formula; space group; method; result
tetragonal YSnS; P4/nmm, No. 129; r2SCAN meta-GGA; "CIELAB lightness L* 69; a* 13; CIELAB b* (+ yellow, − blue) 8; metric chroma C*_ab 15"
tetragonal HfPd₅Sn; P4/mmm, No. 123; r2SCAN meta-GGA; ρ × λ (worst axis) 39.2 ×10⁻¹⁶ Ω m²
orthorhombic RbK₂CdF₅; Immm, No. 71; HSE06 hybrid DFT; calculated E_g 6.2 eV
trigonal SrRhSbO₆; P312, No. 149; r2SCAN meta-GGA; "hole effective mass in the ab plane 1.4 m0; effective hole mass along the crystallographic c axis 31 m0"
AgGa2AsSe2; I-4m2; r2SCAN+rVV10; "Ag 4d orbital occupancy per atom 9.8; band center ε_4d − E_VBM of occupied Ag states -3.56 eV; Ga 4s orbital occupancy per atom 1.0; band center ε_4s − E_VBM of occupied Ga states -7.49 eV; Ga 4p orbital occupancy per atom 1.8; As 4s orbital occupancy per atom 1.4"
hexagonal VWRh₆; P-6m2, No. 187; r2SCAN meta-GGA; "elastic constant C11 504 GPa; elastic constant C12 187 GPa; elastic constant C13 181 GPa; elastic constant C33 564 GPa; elastic constant C44 123 GPa"
rhombohedral FrIO₃; R3m, No. 160; r2SCAN shifted to the HSE06 gap; "n_o(589 nm) 1.95; refractive index n_c at 589 nm 1.77"
monoclinic MnVO₄; Pc, No. 7; r2SCAN+U shifted to the HSE06 gap; "n_∞ 2.76; high-frequency relative permittivity 7.62; refractive index n (λ = 589 nm) 3.64; Δn(λ → ∞) 0.379; optical anisotropy Δn (589 nm) 0.861; absorption threshold for vertical transitions at α = 1 μm⁻¹ 1.89 eV"